DFT results

1. BiSeCl (bismuth selenide chloride) (Pnma, No. 62): HSE06@PBE calculated Eg^dir 2.412 eV
2. In2Ga2P3As (R3m, No. 160), under uniaxial strain of +3% in the [0001] direction: DFT (r2SCAN) calculated Eg^dir 0.384 eV